First-principles data

| Compound | Case | Functional | Remark | ΔE$_{onset}$ (O K-edge XAS, relative to the same atom without the defect) [eV] | Change in oxygen K-edge X-ray absorption centroid energy from that of the same atom without the defect [eV] |
|---|---|---|---|---|---|
| amorphous InGaZnO4 | O atom (neighbours Ga at 1.87 Å (which has 4 O), Zn at 1.93 Å (4 O), In at 2.08 Å (5 O); 2.76 Å from the defect) at an O vacancy (charge +2; the missing O was bonded to 2 In and 1 Zn; nearest metals Zn at 2.0 Å, In at 2.1 Å, In at 2.3 Å, Zn at 2.7 Å and Zn at 3.1 Å) | LAK with a full core hole on r2SCAN geometries | such values missed their lab check; a learned potential made the glass | -0.18 | -0.13 |